Computed values

* atomic N adsorbed on bare CoSi2(111), ending in a Si-Co-Si trilayer, coverage 0.91 per nm²: vdW-DF2 (remark: a bond of the surface opens) shortest N(adsorbate)-Si(surface) bond length 1.80 Å
* surface species SiIOCH(CH2N(CH3)2)(CH3) on mixed-terminated (Ni/Si) NiSi(111): rev-vdW-DF2 shortest adsorbate-to-substrate N–Si bond distance 2.11 Å, shortest bond from adsorbate Si to surface Si 2.36 Å, shortest adsorbate-to-substrate Si–Ni bond distance 2.37 Å, r_max(C–C), adsorbate-internal bonds 1.54 Å, largest C-N bond length inside the adsorbate 1.52 Å, C–O bond length in the adsorbate 1.43 Å
* NO adsorbed on Si-terminated t-MoSi2(112): rev-vdW-DF2 (remark: the surface itself rearranges) shortest adsorbate-to-substrate N–Si bond distance 1.76 Å, shortest adsorbate-to-substrate O–Si bond distance 1.74 Å, N–O bond length in the adsorbate 1.46 Å